Computed values

Calculations on the second transition state in the aqueous cleavage of the Si-Sn bond of SiF3-SnH3 (a cluster model of SiGeSn) by HF (3 further explicit waters, etchant at 1 mol/L, associative path; at this point: Si-Sn breaks) with ωB97M-V/SMD//B3LYP-D4 yield a bond order (Wiberg) of the Si–Sn linkage to the departing fragment of 0.18, an IAO atomic charge at the Si centre of 2.13 e and a net atomic charge of the leaving Sn from IAO population analysis of -0.10 e.

With ωB97M-V/SMD//B3LYP-D4, we obtain for TS2 for Si–Sn bond cleavage in SiH₃-SnH₃ (SiGeSn cluster model) by aqueous OH⁻ (3 further explicit waters, etchant at 1 mol/L, associative path; at this point: Si-Sn breaks) a bond order (Wiberg) of the Si–Sn linkage to the departing fragment of 0.77, an IAO atomic charge at the Si centre of 0.63 e and a net atomic charge of the leaving Sn from IAO population analysis of 0.26 e.

With ωB97M-V/SMD//B3LYP-D4, we obtain for the seventh transition state in the aqueous oxidation of the Si-Sn bond of SiF3-SnH3 (a cluster model of SiGeSn) by HO2⁻ (3 further explicit waters, etchant at 1 mol/L, multistep oxidation; at this point: Si-O breaks) a bond order (Wiberg) of the Si–Sn linkage to the departing fragment of 0.80, an IAO atomic charge at the Si centre of 1.63 e and a net atomic charge of the leaving Sn from IAO population analysis of 0.35 e.

Calculations on the second transition state in the aqueous oxidation of the Si-Sn bond of SiH3-SnH3 (a cluster model of SiGeSn) by HO2⁻ (3 further explicit waters, etchant at 1 mol/L, multistep oxidation; at this point: Sn-O forms, Si-Sn breaks, O-O breaks and H transfer) with ωB97M-V/SMD//B3LYP-D4 yield a bond order (Wiberg) of the Si–Sn linkage to the departing fragment of 0.70, an IAO atomic charge at the Si centre of 0.63 e and a net atomic charge of the leaving Sn from IAO population analysis of 0.37 e.

Calculations on the first transition state in the aqueous cleavage of the Si-Sn bond of SiF3-SnH3 (a cluster model of SiGeSn) by HF (3 further explicit waters, etchant at 1 mol/L, associative path; at this point: Si-F forms and 2 H transfers) with ωB97M-V/SMD//B3LYP-D4 yield a bond order (Wiberg) of the Si–Sn linkage to the departing fragment of 0.91, an IAO atomic charge at the Si centre of 1.59 e, a net atomic charge of the leaving Sn from IAO population analysis of 0.50 e and a Wiberg bond index of the forming Si–F bond of 0.14.

Calculations on the second transition structure along the aqueous reaction pathway for water-induced Si–Sn scission in SiGeSn modeled as a SiF₃-SnH₃ cluster (3 further explicit waters, in pure water, associative path; at this point: H transfer) with ωB97M-V/SMD//B3LYP-D4 yield a bond order (Wiberg) of the Si–Sn linkage to the departing fragment of 0.87, an IAO atomic charge at the Si centre of 1.61 e and a net atomic charge of the leaving Sn from IAO population analysis of 0.39 e.